Compound & Symmetry & Case & Theory & Result \\
\hline
NaGe$_{10}$MoTe$_8$Se$_4$ & P3m1, No. 156 & - & r2SCAN+rVV10 & density 5.93 g/cm³; cohesive energy E$_c$ 3.42 eV per atom \\
Cs4Sn4Ge5 & I4mm & - & r2SCAN+rVV10 & net spin moment 0.00 μ_B/atom \\
CaLaGe$_3$ & Cmcm, No. 63 & (010)-oriented surface & DFT (r2SCAN) & E$_{surf}$ 0.51 J/m^2 \\
Sr$_4$Ca$_6$(O$_2$)(PO$_4$)$_6$ & P$\bar{3}$, No. 147 & gap: HSE06 & the Bethe-Salpeter equation (on r2SCAN's bands) & lowest singlet exciton binding energy from the Bethe–Salpeter equation 2.684 eV; energy of the first non-dark singlet exciton relative to the lowest singlet 0.000 meV; exciton singlet–triplet splitting 860.7 meV \\
NaTi$_2$W$_7$Si$_{18}$N$_{36}$ & P$\bar{6}$m2, No. 187 & - & DFT (r2SCAN) & net spin moment 0.02 μ_B/atom \\
Mg2PtGa & Fm-3m & - & DFT (r2SCAN) & volume per atom 16.6 Å^3/atom \\
Li$_2$NbNi$_9$Zn$_4$Sb$_2$ & I4/mmm, No. 139 & - & DFT (r2SCAN) & net spin moment 0.00 μ_B/atom \\
SrBi$_4$ZnO$_{12}$ & P2$_1$/m, No. 11 & - & r2SCAN+rVV10 & incompressibility 79 GPa \\
Co2Ga2GeSb & R3m & (01-12) surface, no spin & DFT (PBEsol) & E$_{surf}$ 1.03 J/m^2 \\
Sr$_2$ZnO$_3$ & Immm, No. 71 & He$_\text{i}$ & DFT (r2SCAN) & change in total magnetic moment of the cell on adding one He atom 0.00 μ_B \\
KPa$_2$ScP$_4$ & R$\bar{3}$m, No. 166 & - & DFT (r2SCAN) & E$_{surf}$ for the lowest-energy termination of the most easily formed face 0.43 J/m^2; work function ϕ of the energetically favoured termination of the easiest-to-form crystal face 2.80 eV \\
Li$_2$HgGeSe$_4$ & Pna2$_1$, No. 33 & - & r2SCAN+rVV10 & shear modulus 14 GPa; modulus of elasticity 36 GPa \\
Hf$_2$Si$_2$AsTe & Pmma, No. 51 & - & DFT (r2SCAN) & volume per atom 19.1 Å^3/atom \\
MnNi$_8$Zn$_3$N$_3$ & Pmmm, No. 47 & - & DFT (r2SCAN) & volume per atom 10.6 Å^3/atom \\
NiBeP & Pnma & - & DFT (r2SCAN) & net spin moment 0.00 μ_B/atom \\
PaHfC2 & R-3m & - & DFT (r2SCAN) & incompressibility 215 GPa \\
NaZnSbSe4 & I-4 & - & hybrid DFT (HSE06) & theoretical minimum vertical gap between the valence and conduction bands 2.41 eV \\
CaCoO$_2$ & R$\bar{3}$m, No. 166 & - & DFT (r2SCAN) & volume per atom 11.3 Å^3/atom \\
Ag$_4$GaTa$_3$O$_{12}$ & R$\bar{3}$, No. 148 & (4$\bar{3}$$\bar{1}$1)-oriented surface & DFT (r2SCAN) & E$_{surf}$ 1.00 J/m^2 \\
Y$_2$Pt$_2$O$_7$ & Fd$\bar{3}$m, No. 227 & - & DFT (r2SCAN) & net spin moment 0.00 μ_B/atom \\
MnFe$_5$Ir$_2$ & P4/mmm, No. 123 & - & DFT (r2SCAN) & stabilisation of the most favourable collinear or non-collinear magnetic structure with respect to FM 8 meV per magnetic atom \\
Ba$_2$Zr$_2$O$_5$ & P4/mmm, No. 123 & - & DFT (r2SCAN) & density 6.07 g/cm³; decomposition energy (negative if stable) 96 meV atom⁻¹; cohesive energy E$_c$ 6.52 eV per atom; density of states at the Fermi energy 0.06 per eV per atom \\
Cu$_6$SnSi$_2$S$_9$ & Cc, No. 9 & - & DFT (r2SCAN) & theoretical bandgap 0.69 eV \\
MgCN2 & R-3m & - & hybrid DFT (HSE06) & theoretical bandgap 5.05 eV \\
AuCrO$_2$ & R$\bar{3}$m, No. 166 & - & DFT (r2SCAN) & shear modulus 62 GPa; modulus of elasticity 166 GPa \\
La$_2$YThN$_4$ & P2/c, No. 13 & - & DFT (r2SCAN) & net spin moment 0.00 μ_B/atom \\
Y$_4$Al$_2$C$_5$ & P2/m, No. 10 & - & DFT (r2SCAN) & net spin moment 0.00 μ_B/atom \\
Re$_3$B$_4$ & P6$_3$/mmc, No. 194 & - & DFT (r2SCAN) & shear modulus 249 GPa; modulus of elasticity 605 GPa \\
LiSbO$_3$ & Pnna, No. 52 & (010)-oriented surface & r2SCAN+rVV10 & E$_{surf}$ 1.50 J/m^2 \\
Pd$_2$AlTe & P4/nmm, No. 129 & (001)-oriented surface & DFT (r2SCAN) & vacuum work function 4.99 eV \\
MnFe$_6$Co$_4$Al & Pmma, No. 51 & - & DFT (r2SCAN) & incompressibility 175 GPa \\
ZrTiAl6 & P4/mmm & - & DFT (r2SCAN) & volume per atom 16.6 Å^3/atom \\